r²SCAN+rVV10 gives a-Si0.74N0.26 (density 2.586 g/cm³) (remark: a learned potential made the glass; this method failed its lab check; its conductivities tend to be low) a Allen-Feldman thermal conductivity (100 K) of 0.430 W/(m K), a Allen-Feldman thermal conductivity (150 K) of 0.604 W/(m K), a Allen-Feldman thermal conductivity (200 K) of 0.713 W/(m K), a Allen-Feldman thermal conductivity (250 K) of 0.783 W/(m K), a Allen-Feldman thermal conductivity (400 K) of 0.881 W/(m K) and a Allen-Feldman thermal conductivity (500 K) of 0.909 W/(m K).